First-principles data

Within r2SCAN meta-GGA, Cs2PoF7 in C2/c, monoclinic is found to have a mean Bader charge (Cs) of 0.94 e, a mean Bader charge (Po) of 3.05 e and a mean Bader charge (F) of -0.70 e.
Ti4VH10 in I4/m, tetragonal was studied in r2SCAN meta-GGA, where its mean Bader charge (Ti) equals 1.51 e, its mean Bader charge (V) equals 1.24 e and its mean Bader charge (H) equals -0.73 e.
Within r²SCAN+rVV10, Ag2HgSeI2 in Cmc21, orthorhombic is found to have a mean Bader charge (Ag) of 0.34 e, a mean Bader charge (Hg) of 0.42 e, a mean Bader charge (Se) of -0.33 e and a mean Bader charge (I) of -0.38 e.
Within r2SCAN meta-GGA, SrCa2WN4 in Pbca, orthorhombic is found to have a mean Bader charge (Sr) of 1.52 e, a mean Bader charge (Ca) of 1.50 e, a mean Bader charge (W) of 2.25 e and a mean Bader charge (N) of -1.69 e.
Y4SbAs2 in Cmcm, orthorhombic was studied in r²SCAN+rVV10, where its mean Bader charge (Y) equals 1.55 e, its mean Bader charge (Sb) equals -2.01 e and its mean Bader charge (As) equals -2.10 e.
Within r²SCAN+rVV10, ordered Rb1.5Na0.5PuSe3 in C2/m, monoclinic is found to have a mean Bader charge (Rb) of 0.79 e, a mean Bader charge (Na) of 0.86 e, a mean Bader charge (Pu) of 1.85 e and a mean Bader charge (Se) of -1.16 e.
MgRh4Zn2Si in P4/mmm, tetragonal was studied in r2SCAN meta-GGA, where its mean Bader charge (Mg) equals 1.60 e, its mean Bader charge (Rh) equals -0.80 e, its mean Bader charge (Zn) equals 0.42 e and its mean Bader charge (Si) equals 0.76 e.
Within r2SCAN meta-GGA, ZrNbAs in Pmmn, orthorhombic is found to have a mean Bader charge (Zr) of 1.31 e, a mean Bader charge (Nb) of 0.43 e and a mean Bader charge (As) of -1.74 e.